Be2Si2P3As [C2] by N12 -> lowest q = 0 optical phonon frequency ν_opt (minus sign if imaginary) 166.0 cm^-1
Ga2GeS [R-3m] by HSE06 -> lowest q = 0 optical phonon frequency ν_opt (minus sign if imaginary) 54.67 cm^-1
AgAuSe2 [C2/m] by r²SCAN -> lowest q = 0 optical phonon frequency ν_opt (minus sign if imaginary) 40.76 cm^-1
NbRu3 [P63/mmc] by SevenNet-l3i5 (machine-learned potential) -> lowest q = 0 optical phonon frequency ν_opt (minus sign if imaginary) 50.66 cm^-1
Co4Pd5 [I4/mmm] by r²SCAN -> lowest q = 0 optical phonon frequency ν_opt (minus sign if imaginary) 99.26 cm^-1
Rh2In3 [P-3m1], uniaxially strained by -0.8% along [0001] by PET-OMat-S (machine-learned potential) -> lowest q = 0 optical phonon frequency ν_opt (minus sign if imaginary) 100.8 cm^-1
KBrCl2 [R-3m] by HSE06 -> lowest q = 0 optical phonon frequency ν_opt (minus sign if imaginary) 35.21 cm^-1
TaSi2C3 [P3m1], uniaxially strained by +2% along [0001], zero transverse strain by HSEsol -> lowest q = 0 optical phonon frequency ν_opt (minus sign if imaginary) 62.76 cm^-1
Ca5VO6 [C2/m] by r²SCAN (remark: not the ground state) -> lowest q = 0 optical phonon frequency ν_opt (minus sign if imaginary) 188.2 cm^-1
NaAg2YCl6 [R-3] by r²SCAN -> lowest q = 0 optical phonon frequency ν_opt (minus sign if imaginary) 32.60 cm^-1, ε∞ (isotropic average) 3.023, long-wavelength index of refraction (isotropic average) 1.739, linear birefringence (e-ray index minus o-ray index) -0.152
LiIrS2 [R-3m] by r²SCAN+D3(BJ) -> lowest q = 0 optical phonon frequency ν_opt (minus sign if imaginary) 120.5 cm^-1, ε∞ (isotropic average) 9.754, long-wavelength index of refraction (isotropic average) 3.123
Hf2AuAg3 [P4mm] by PET-OMat-S (machine-learned potential) -> lowest q = 0 optical phonon frequency ν_opt (minus sign if imaginary) 70.46 cm^-1
AlCu [P6/mmm], uniaxially strained by -2.4% along [1-100] by HSEsol -> lowest q = 0 optical phonon frequency ν_opt (minus sign if imaginary) 58.62 cm^-1
Mg4ZnO5 [I4/mmm], ε_biax = +2.4% in the (001) plane by PBEsol -> lowest q = 0 optical phonon frequency ν_opt (minus sign if imaginary) 127.0 cm^-1, mean κ_lat (T = 300 K) 13.19 W/m·K, 300 K lattice thermal conductivity (LTC) transverse to the c axis 13.66 W/m·K, direction-averaged lattice contribution to the thermal conductivity at 300 K with every element isotopically pure 13.50 W/m·K
Pb4SiGe3 [P3m1], ε_biax = -2.25% in the (10-10) plane by PBEsol -> lowest q = 0 optical phonon frequency ν_opt (minus sign if imaginary) 17.78 cm^-1
YSc2GaN4 [Cmmm], ε_biax = -1.6% in the (001) plane by PBEsol -> lowest q = 0 optical phonon frequency ν_opt (minus sign if imaginary) 99.23 cm^-1